Simulation summary

According to ωB97M-V//ωB97X-D3(BJ), the reactant-side complex on the gas-phase abstraction pathway from SiH$_3$N(CH$_3$)$_2$ + Br to SiH$_2$N(CH$_3$)$_2$ + HBr (in the doublet electronic state) (remark: not checked against measurements) has an enthalpy at 298 K relative to the separated reactants of -49.2 kJ/mol.
At the ωB97M-V//ωB97X-D3(BJ) level, the product complex of the gas-phase protolysis Pt(CH3)3Cp + HCOOH → Pt(HCOO)(CH3)3 + CpH (singlet state) (remark: not checked against measurements) shows an enthalpy at 298 K relative to the separated reactants of -25.4 kJ/mol.
According to r2SCAN-D4//ωB97X-D3(BJ), the initial complex formed between CuI and CH$_3$OH in the gas phase before the oxidative-addition step that yields CuH(CH$_3$O)I (singlet state) (remark: not checked against measurements) has an enthalpy at 298 K relative to the separated reactants of -121.2 kJ/mol.
According to PBE0-D3(BJ)//ωB97X-D3(BJ), a ligand-exchange intermediate for TaHI$_4$(g) + AlH$_3$(g) → TaH$_2$I$_3$(g) + AlH$_2$I(g) (spin multiplicity 1, containing both the breaking and the forming bonds) (remark: not checked against measurements) has an enthalpy at 298 K relative to the separated reactants of -131.3 kJ/mol.
At the r2SCAN-D4//ωB97X-D3(BJ) level, an intermediate of the gas-phase silylation Ta((CH3)3CN)(N(CH3)2)3 + SiHCl3 → Ta((CH3)3CN)(N(CH3)2)2(SiCl3) + HN(CH3)2 (singlet PES, new H–N bond alongside the initial Ta–N bond, without any other reacting bonds) (remark: not checked against measurements) shows an enthalpy at 298 K relative to the separated reactants of 10.4 kJ/mol.
According to r2SCAN-D4//ωB97X-D3(BJ), the pre-reactive complex in the gas-phase reaction of HfCl$_4$ with HN(CH$_3$)$_2$ forming Hf(N(CH$_3$)$_2$)Cl$_3$ and HCl (singlet state) (remark: not checked against measurements) has an enthalpy at 298 K relative to the separated reactants of -104.4 kJ/mol.
At the PW6B95-D3(BJ)//ωB97X-D3(BJ) level, the encounter complex of ZrF4 and (CH3)2NNH2 in the gas-phase protolysis yielding Zr(CH3N(CH3)NH)F3 and HF (multiplicity = 1) (remark: not checked against measurements) shows an enthalpy at 298 K relative to the separated reactants of -105.2 kJ/mol.
At the PBE0-D3(BJ)//ωB97X-D3(BJ) level, an intermediate in the gas-phase ligand-exchange reaction TaBr$_5$ + Al(N(CH$_3$)$_2$)3 → Ta(N(CH$_3$)$_2$)Br$_4$ + Al(N(CH$_3$)$_2$)2Br (spin multiplicity 1, containing both the breaking and the forming bonds) (remark: not checked against measurements) shows an enthalpy at 298 K relative to the separated reactants of -138.0 kJ/mol.